Simulation summary

* PtNiSi$_2$ [Pmn2$_1$], (010) slab, 10.8 Å slab: DFT (LDA) work function 4.98 eV
* SrGa$_4$ [I4/mmm], (100) slab, 6.6 Å slab: DFT-PBE work function 3.87 eV
* TiCd [P4/nmm], (100) slab, 8.6 Å slab: DFT-PBE work function 3.36 eV
* CoAg, slab cut parallel to the (11-20) plane, ~8 Å slab cut parallel to {110} of the cubic parent structure, with Ru occupying the outermost Ag sites: DFT (LDA) work function 4.60 eV
* TiWO$_4$ [I-4m2], (100) slab, 3.9 Å slab: DFT-PBEsol work function 4.00 eV
* Au$_3$CuIn$_2$, slab cut parallel to the (110) plane, t ≈ 8 Å, outermost In atoms replaced with Al: r2SCAN+SOC work function 4.80 eV
* Co2NiSi6 [Immm], (100) surface, 5.7 Å film: DFT (LDA) work function 5.06 eV
* Ag [Fm-3m], (001) surface, 8.0 Å film: DFT-PBEsol work function 4.36 eV [experiment: work function = 4.64 eV (fcc, single crystal, (001) face)]
* transjordanite (Ni$_2$P), (10-10) slab, 15.1 Å slab: DFT (LDA) work function 5.13 eV
* InSbSeTe$_2$ [R3m], two-dimensional (2D) nanosheet, 3 layers thick: optB86b-vdW (remark: doubtful) work function 5.50 eV
* ZrTe$_2$ [P-3m1], two-dimensional (2D) nanosheet, layer number N = 1: DFT (LDA) work function 5.11 eV
* Ag$_3$Al [Pmmn], (100) slab, 6.9 Å slab: DFT (r2SCAN) work function 4.62 eV
* Sc$_3$Cd [P6$_3$/mmc], (0001) slab, 13.0 Å slab: DFT-PBE work function 3.67 eV
* NiHg2CdPb2 [R-3m], (11-20) surface, 9.3 Å film: DFT-PBE work function 3.60 eV
* WMoN$_2$ [P-3m1], (10-10) slab, 9.8 Å slab: DFT-PBEsol work function 4.51 eV
* FeNiP$_4$ [P2/m], (110) slab, 10.0 Å slab: DFT-PBEsol (remark: doubtful) work function 5.12 eV